{"formula": "gas-phase dissociation AlCl(NMe3)⁺ → Al(NMe3) + Cl⁺", "xc": "ωB97M-V//ωB97X-D3(BJ)", "remark": "not checked against measurements", "dissociation energy at 0 K [eV]": 11.35}
{"formula": "reaction CHF2O⁺(g, rearranged) → COF2⁺(g) + H(g)", "case": "parent molecule: difluoromethoxy radical", "xc": "ωB97M-V//ωB97X-D3(BJ)", "remark": "not checked against measurements", "dissociation energy at 0 K [eV]": 5.71}
{"formula": "dissociation of gas-phase GeHFCl2⁺ into GeHCl2⁺ and F", "xc": "ωB97M-V//ωB97X-D3(BJ)", "remark": "not checked against measurements", "dissociation energy at 0 K [eV]": 2.00}
{"formula": "the gas-phase dissociation GeH2(vinyl)⁺ → GeH(vinyl)⁺ (rearranged) + H", "xc": "ωB97M-V//ωB97X-D3(BJ)", "remark": "not checked against measurements", "dissociation energy at 0 K [eV]": 2.43}